Computed values

* amorphous In-Ga-Zn oxide (In:Ga:Zn = 2:2:1), In atom (with a share of the trapped electrons; neighbours O at 2.17, 2.18, 2.20, 2.29 and 2.34 Å; nearest metal In at 2.83 Å; 4.95 Å from the defect) at interstitial H (charge -1; as a hydroxyl; nearest metals Ga at 2.4 Å, Zn at 2.4 Å, Ga at 2.6 Å, In at 2.8 Å and Zn at 2.9 Å): LAK on r2SCAN geometries (remark: such values missed their lab check, which had only other elements; a learned potential made the glass; it may ionize in a larger cell; metals trap two of the electrons, and in HSE06 such forms are almost never as stable as charge +1) ¹¹⁵In nuclear quadrupole coupling constant (C_Q) 186 MHz, electric field gradient asymmetry parameter 0.22
* an isolated pair of neutral Co and Ge atoms, lowest electronic state found: scalar-relativistic r2SCAN energy of the highest occupied orbital at an internuclear distance of 2 Å -4.87 eV
* Ru(0001), with a quarter layer of O in hcp hollows (2×2), band of the symmetric Ru-O stretch of O bonded to three Ru (mixed with the motion of the slab's own bonds; 4 modes per cell), 1.0 nm² cell: r2SCAN+rVV10 (remark: not checked against measurements) infrared intensity I⊥ (per cell, field perpendicular to the surface plane) 15 km/mol
* c-BAs, tungsten-on-boron substitution, charge -1, W relaxed off the site, like an interstitial beside a vacancy, no free-carrier scattering, 1e20 defects/cm³: PBEsol (partly with r2SCAN force constants) + T-matrix and Boltzmann transport (remark: the same calculation in r2SCAN missed its lab check on dopants that give free carriers; rough, as its electronic state depends on the k-points; sensitive to a small gap between the defect's levels) lattice thermal conductivity κL at 300 K for a boundary mean free path of 20 nm 12.2 W/(m·K), lattice thermal conductivity κL at 300 K for a boundary mean free path of 100 nm 21.0 W/(m·K), lattice thermal conductivity κL at 300 K for a boundary mean free path of 1000 nm 29.2 W/(m·K)
* Pt in Fm-3m: r2SCAN+rVV10 relative change in optimized cell volume vs. vdW-DF2-B86R (rev-vdW-DF2) -2.2 %
* Si2N2O in Cmc21, C on N's site next to a vacancy of O, charge +2, spin 1/2, about C1 symmetry, nucleus: Si with 1 O at 1.62 Å and 3 N at 1.71 to 1.74 Å, 4.46 Å from the atom with the most spin: HSE (remark: the isotropic part lacks core polarization) isotropic HFCC of ²⁹Si -5.49 MHz, silicon-29 dipolar hyperfine coupling constant (A∥ − A_iso)/2 -0.77 MHz
* TiAl in P4/mmm, F migration by the interstitial mechanism, in the slowest direction, within the (001) plane: PBEsol + harmonic transition-state theory on rescaled r2SCAN geometries and vibrations (remark: not checked against measurements; run without spin, though r2SCAN would give the crystal moments) base-10 logarithm of the diffusivity D (m²/s) at 100 °C -15.3, base-10 logarithm of the diffusivity D (m²/s) at 400 °C -11.4, base-10 logarithm of the diffusivity D (m²/s) at 800 °C -9.6, diffusion Ea (local Arrhenius slope, 400 °C) 0.65 eV, base-10 logarithm of the Arrhenius prefactor for diffusion in m²/s at 400 °C -6.5
* bare Cu(100), ordered monolayer of the thiol C12H26S (R-SH → RS* + ½ H2, R = dodecyl): r2SCAN+rVV10 on rev-vdW-DF2 geometries (remark: not checked against measurements; without the metal adatoms that real thiolates bind; a small difference, which magnifies errors) ΔE_rxn per additional molecule for a coverage change from 3.94 to 4.51 nm⁻² (exothermic if negative) -2.4 eV, ΔE_rxn per additional molecule for a coverage change from 4.51 to 5.26 nm⁻² (exothermic if negative) -2.5 eV
* amorphous Al2O3 with 7.2 OH per nm², carrying the product of O-H* + Mo(NtBu)2(NMe2)2 → O-Mo(NtBu)2(NMe2)* + HNMe2, reaction Mo(NtBu)2(NMe2)* + H2 → MoH(NtBu)(NHtBu)(NMe2)*, 2.22 nm² cell: rev-vdW-DF2//r2SCAN+rVV10 (remark: not checked against measurements; one patch of a glass that a learned potential made; the precursor's own reaction is doubtful; the slab has a lower form) ΔE‡ (from the adsorbed state) 1.63 eV, transition-state level, with the zero of energy at the separated reactants 1.55 eV, reaction energy with the products still adsorbed, referenced to the separated reactants -0.01 eV
* freestanding ZrO2 membrane with (101) faces and 5 cation layers, derived from the tetragonal P42/nmc polymorph, indexed on a 3.6 × 3.6 × 5.2 Å cell, with 2 H2O taken up on each face per 45 Å² cell: r2SCAN+rVV10 (remark: not checked against measurements) ⟨M–O⟩ bond length of 3-coordinated surface O atoms 2.15 Å, Bader partial charge averaged over surface oxygen atoms bridging 3 cations -1.32 e, ⟨M–O⟩ bond length of 4-coordinated surface O atoms 2.26 Å, Bader partial charge averaged over surface oxygen atoms bridging 4 cations -1.35 e, mean surface M–(μ_1-OH) distance 2.01 Å, mean net Bader charge of OH attached to 1 cation at the surface -0.65 e
* amorphous In-Ga-Zn oxide (In:Ga:Zn = 5:1:6), In atom (bonded to 5 O; to 6 O without the defect; 2.67 Å from the defect) at an O vacancy (charge +2; the missing O was bonded to 2 In and 2 Zn; nearest metals In at 2.5 Å, Zn at 2.6 Å, Zn at 2.6 Å, Zn at 2.6 Å and In at 2.7 Å): LAK on r2SCAN geometries (remark: such values missed their lab check, which had only other elements; a learned potential made the glass) ¹¹⁵In nuclear quadrupole coupling constant (C_Q) 282 MHz
* amorphous In-Ga-Zn-O (In:Ga:Zn = 1:2:1), O atom (of those within 4 Å) whose 1s level changes most at an O vacancy holding one H (charge +1): HSE06 ΔSCF on r2SCAN geometries (remark: not checked against measurements; a learned potential made the glass; without the cell's charged background, about 0.2 eV higher per unit of positive charge; some sites include a lasting rearrangement of the glass) avg. ΔBE(O 1s) (12 sites, vs. mean O BE of the defect-free film) 0.20 eV, lowest O 1s core-level shift among 12 sites, relative to the mean O 1s binding energy of the defect-free film -0.15 eV, O 1s chemical shift with respect to the average O 1s binding energy in the defect-free film, highest of 12 sites 0.96 eV